Simulation summary

## a bilayer of H-WSeTe (Te-W-Se from the bottom) on H-WSeTe (Se-W-Te from the bottom) with its upper layer shifted 1/6 of the cell's long diagonal from AbA AbA stacking, sites lettered from the bottom, anions in capitals, AbA BcB is at 1/3
r²SCAN+rVV10 results
remark: not checked against measurements
energy relative to AbA BcB stacking: 41.85 meV per unit cell
interlayer gap Δz between the interfacial atomic planes: 4.018 Å
potential step (top vacuum minus bottom vacuum): -4.5 mV